First-principles data

[DFT-r2SCAN] a-InGaZnO4 at a low density of 4.75 g/cm³, Ga atom (bonded to 4 O; 2.46 Å from the defect) at interstitial H (charge +1; as a hydroxyl; nearest metals Ga at 2.5 Å, Ga at 2.5 Å, Zn at 2.6 Å, In at 2.9 Å and In at 3.2 Å) (remark: not checked against measurements; a learned potential made the glass; the structure isn't a minimum in HSE06; without the cell's charged background, about 0.2 eV higher per unit of positive charge; with the core hole its sign may differ): initial-state Ga 1s binding energy relative to the average for gallium in the defect-free film = 0.31 eV, Ga 1s binding energy shift in the initial-state approximation, relative to the same atom without the defect = 0.43 eV
[DFT-r2SCAN] amorphous In-Ga oxide (In:Ga = 1:1), Ga atom (bonded to 4 O; 2.94 Å from the defect) at interstitial H (charge -1; as a hydroxyl; nearest metals Ga at 2.4 Å, In at 2.6 Å, In at 2.7 Å, Ga at 2.8 Å and Ga at 2.9 Å) (remark: not checked against measurements; a learned potential made the glass; the structure isn't a minimum in HSE06; metals trap two of the electrons, and in HSE06 such forms are almost never as stable as charge +1; includes a lasting rearrangement of the glass; without the cell's charged background, about 0.2 eV higher per unit of positive charge; with the core hole its sign may differ): initial-state Ga 1s binding energy relative to the average for gallium in the defect-free film = 0.13 eV, Ga 1s binding energy shift in the initial-state approximation, relative to the same atom without the defect = -0.20 eV
[DFT-r2SCAN] amorphous In-Ga-Zn oxide (In:Ga:Zn = 1:4:1), Ga atom (bonded to 4 O; 3.18 Å from the defect) at interstitial H (charge -1; as a hydroxyl; nearest metals Ga at 2.4 Å, Zn at 2.6 Å, In at 2.8 Å, In at 2.9 Å and Ga at 3.2 Å) (remark: not checked against measurements; a learned potential made the glass; metals trap two of the electrons, and in HSE06 such forms are almost never as stable as charge +1; without the cell's charged background, about 0.2 eV higher per unit of positive charge; with the core hole its sign may differ): initial-state Ga 1s binding energy relative to the average for gallium in the defect-free film = -0.41 eV, Ga 1s binding energy shift in the initial-state approximation, relative to the same atom without the defect = -0.10 eV
[DFT-r2SCAN] amorphous Ga2O3, Ga atom (bonded to 4 O; to 5 O without the defect; 3.82 Å from the defect) at an O vacancy (charge +2; the missing O was bonded to 3 Ga; nearest metals Ga at 2.4 Å, Ga at 2.4 Å, Ga at 3.0 Å, Ga at 3.2 Å and Ga at 3.5 Å) (remark: not checked against measurements; a learned potential made the glass; includes a lasting rearrangement of the glass; without the cell's charged background, about 0.2 eV higher per unit of positive charge; with the core hole its sign may differ): initial-state Ga 1s binding energy relative to the average for gallium in the defect-free film = 0.04 eV, Ga 1s binding energy shift in the initial-state approximation, relative to the same atom without the defect = -0.08 eV
[DFT-r2SCAN] a-In–Ga–Zn–O with cation ratio In:Ga:Zn = 1:3:2, Ga atom (bonded to 4 O and 1 H; to 4 O without the defect; 1.96 Å from the defect) at an O vacancy holding one H (charge -1; as H on metal; the missing O was bonded to 2 Ga and 1 Zn; nearest metals Zn at 1.9 Å, Ga at 2.0 Å, Ga at 2.7 Å, Ga at 3.2 Å and In at 3.4 Å) (remark: not checked against measurements; a learned potential made the glass; metals trap two of the electrons, and in HSE06 such forms are almost never as stable as charge +1; without the cell's charged background, about 0.2 eV higher per unit of positive charge; with the core hole its sign may differ): initial-state Ga 1s binding energy relative to the average for gallium in the defect-free film = 0.02 eV, Ga 1s binding energy shift in the initial-state approximation, relative to the same atom without the defect = 0.13 eV